DFT results

LiSr2CuO4 (space group P4/mmm), neutral Cu-on-Li antisite (Cu_{Li}), relative to the pure elements, supercell of 32 atoms
functional: vdW-DF2
ΔEf: 2.0 eV

InGa2Al4P7 (space group Imm2), neutral P vacancy (site 6 of 7), 28-atom cell, from the pure elements
functional: r2SCAN
ΔEf: 3.5 eV

La6SiP2Se3 (space group C2/m), neutral H interstitial (H_{i}), relative to the pure elements, supercell of 36 atoms
functional: r2SCAN+rVV10
remark: doubtful: it includes the strain energy of another functional's geometry
ΔEf: -0.1 eV

Ba2V5O9 (space group P4/mmm), neutral Ba-on-vanadium antisite (Ba_{V}) (6-fold site), relative to the pure elements, supercell of 32 atoms
functional: r2SCAN
ΔEf: 7.0 eV

Pd3Sn (space group I4/mmm), neutral H interstitial (H_{i}), 32-atom supercell, Pd-rich conditions
functional: r2SCAN+SOC
remark: doubtful: it includes the strain energy of another functional's geometry
ΔEf: 0.5 eV

SnTeS4, neutral Sn vacancy (V_{Sn}) in a sheet, relative to the pure elements, supercell of 36 atoms
functional: HSE06
remark: doubtful: it includes the strain energy of another functional's geometry
ΔEf: 4.1 eV

ordered CdS0.875Se0.125 (space group Pmm2), neutral S vacancy (V_{S}) (site 1 of 5), relative to the pure elements, supercell of 32 atoms
functional: LDA
remark: doubtful: it includes the strain energy of another functional's geometry
ΔEf: 3.4 eV

K3Ag3Sb2 (space group R-3m), neutral Sb vacancy (V_{Sb}), relative to the pure elements, supercell of 32 atoms
functional: PBEsol
ΔEf: 2.3 eV

TaSn4S7Se3 (space group P3m1), neutral Se vacancy (V_{Se}) (site 2 of 3), relative to the pure elements, supercell of 45 atoms
functional: r2SCAN+D3(BJ)
ΔEf: 1.6 eV

Zr2SnPtSe8 (space group P3m1), neutral Pt-on-Zr antisite (Pt_{Zr}) (site 1 of 2), relative to the pure elements, supercell of 36 atoms
functional: rVV10
ΔEf: 3.7 eV

CdZn2Se2Te (space group Cm), neutral Zn vacancy (site 3 of 4), 36-atom cell, from the pure elements
functional: SevenNet-0 (machine-learned potential)
ΔEf: 1.9 eV

ScPt2Zn3 (space group P6/mmm), neutral Sc vacancy (V_{Sc}), relative to the pure elements, supercell of 36 atoms
functional: r2SCAN+SOC
ΔEf: 4.1 eV

Heusler ZrAu2In (space group Fm-3m), neutral H interstitial (H_{i}), relative to the pure elements, supercell of 32 atoms
functional: r2SCAN+D3(BJ)-ATM
remark: doubtful
ΔEf: 1.1 eV

Ca2Pd3Au (space group R-3m), neutral Ca-on-Au antisite (Ca_{Au}), relative to the pure elements, supercell of 24 atoms
functional: PBEsol
ΔEf: 1.3 eV

ScCu4P2 (space group P4_2/mnm), neutral P-on-Cu antisite (P_{Cu}), relative to the pure elements, supercell of 28 atoms
functional: optPBE-vdW
remark: doubtful: it includes the strain energy of another functional's geometry
ΔEf: 2.0 eV

In7AlP7As (space group Pm), neutral P vacancy (V_{P}) (site 6 of 7), relative to the pure elements, supercell of 32 atoms
functional: LDA
remark: doubtful: it includes the strain energy of another functional's geometry
ΔEf: 2.6 eV